r2SCAN+rVV10 with HSE06 band edges predicts that Be(0001) in contact with LaInO$_{3}$(010) (remark: the interface didn't stay intact) has a Schottky barrier Φ$_{n}$ of 1.32 eV.
r2SCAN with HSE06 band edges gives the InP$_{3}$/c-BN(110) metal-semiconductor junction (remark: this method failed its lab check) a Schottky barrier Φ$_{n}$ of 3.06 eV and a Schottky barrier Φ$_{p}$ of 2.72 eV.
r2SCAN with hybrid band edges predicts that amorphous Mg2Nb2O7 on 4H-SiC (remark: a learned potential made the glass; this method failed a lab check: barrier for electrons) has a conduction band offset (CBO, barrier for electrons) of 0.067 eV.
r2SCAN with HSE06 band edges predicts that the ErAu/β-Ga$_{2}$O$_{3}$($\bar{2}$01) metal-semiconductor junction (remark: this method failed its lab check; 4f levels left out) has a Schottky barrier Φ$_{n}$ of -0.37 eV and a Schottky barrier Φ$_{p}$ of 4.55 eV.